## ZrSn2S4Se2 (space group P3m1), +3% uniaxial strain along [11-20]
r2SCAN+D3(BJ) results
remark: without LO-TO splitting
top optical phonon: 342 cm-1

## ordered Ba0.5Sr0.5Al2S2Se2 (space group C222), at 4 GPa
HSE06 results
remark: without LO-TO splitting
top optical phonon: 508 cm-1